First-principles data

Crystal	Symmetry	Method	Result
Cu2 Eu1 F8 K1	I422	r2SCAN	effective mass of conduction electrons within the a–b plane 18 m0
Ca1 Cl5 Cs2 Li1	Cmc2_1	r2SCAN+rVV10	electron effective mass along a 0.51 m0; me* along c 0.96 m0; electron effective mass along b 29 m0